DFT results

Within r2SCAN meta-GGA, Ti4AlSnN2 (P-6m2) is found to have a field gradient Vzz (N) of 0.10 ×10²¹ V/m², a field gradient's asymmetry (N) of 0.00, a quadrupole coupling size (N) of 0.051 MHz and a highest NQR line (N) of 0.039 MHz.
Within r2SCAN+rVV10, CoPt3Te8 (C2/m) is found to have a field gradient Vzz (Co) of 2.05 ×10²¹ V/m², a field gradient's asymmetry (Co) of 0.20, a quadrupole coupling size (Co) of 20.8 MHz and a highest NQR line (Co) of 4.44 MHz.
Within r2SCAN meta-GGA, tetragonal CaPt$_{2}$InSi (P4/nmm) is found to have a field gradient Vzz (Ca) of 1.67 ×10²¹ V/m², a field gradient's asymmetry (Ca) of 0.00, a quadrupole coupling size (Ca) of 1.65 MHz, a highest NQR line (Ca) of 0.353 MHz, a field gradient Vzz (In) of -5.37 ×10²¹ V/m² and a field gradient's asymmetry (In) of 0.00.
Within r2SCAN meta-GGA, rhombohedral HfNb$_{2}$Cr$_{8}$Al (R3m) is found to have a field gradient Vzz (Hf) of -5.26 ×10²¹ V/m², a field gradient's asymmetry (Hf) of 0.00, a quadrupole coupling size (Hf) of 428 MHz, a highest NQR line (Hf) of 91.8 MHz, a field gradient Vzz (Al) of -0.19 ×10²¹ V/m² and a field gradient's asymmetry (Al) of 0.00.